Task: estimate the HSE06 result for the (100) monoclinic CaGe4O9 surface in C2 (terminated by O over Ge (out of GeO), O (out of GeO) and O, from the bulk band edges).
Answer: electron affinity χ 4.1 eV

Task: estimate the r2SCAN result for the (100) orthorhombic titanium tin oxide TiSn7O16 surface in Immm (terminated by 4 O over TiSn7O8, from the bulk band edges).
Answer: electron affinity χ 5.8 eV

Q: What does HSE06 give for the (110) tetragonal ordered Cd0.5Zn0.5SnAs2 surface in I-4 (terminated by ZnSnAs2 over As, from the bulk band edges)?
A: The electron affinity χ is 4.7 eV.

Task: estimate the HSE06 result for the (110) titanite-type AlCaSiO4F surface (terminated by Ca over O, from the bulk band edges).
Answer: electron affinity χ -1.9 eV

Task: estimate the r2SCAN result for the (110) orthorhombic MgGeN2 surface (terminated by MgN over Mg, from the bulk band edges).
Answer: electron affinity χ 2.1 eV

Task: estimate the HSE06 result for the (110) surface of BaH2TeO2F4 in Pmn21 (ending in half a plane of H2F2 over F, from the bulk band edges).
Answer: electron affinity χ 1.1 eV

Task: estimate the r2SCAN+rVV10 result for the (001) orthorhombic ordered Cd0.25Zn0.75Se surface in Amm2 (terminated by half a plane of CdZn over 2 Se, from the bulk band edges).
Answer: electron affinity χ 4.0 eV

Q: What does HSE06 give for the (001) monoclinic ordered Mg0.125Zn0.875O surface in Cm (terminated by MgZnO2 over Zn2O2, from the bulk band edges)?
A: The electron affinity χ is 3.7 eV.

Task: estimate the HSE06 result for the (001) tetragonal ScCuOSe surface in P4/nmm (terminated by half a plane of Cu over Se, from the bulk band edges).
Answer: electron affinity χ 3.3 eV

Q: What does r2SCAN+U give for the (010) surface of TaVO4 in C2/m (ending in TaVO4 over TaVO4, from the bulk band edges)?
A: The electron affinity χ is 3.6 eV.

Q: What does r2SCAN give for a (100) slab of sphene (TiCaSiO5) in C2/c (terminated by O over O and CaTiSiO, from the bulk band edges)?
A: The electron affinity χ is 3.9 eV.

Q: What does HSE06 give for the (101) chalcopyrite-type SnZnP2 surface (terminated by half a plane of P over Zn, from the bulk band edges)?
A: The electron affinity χ is 3.5 eV.
In experiments on SnZnP2 (chalcopyrite, I-42d), the electron affinity is 4.25 eV.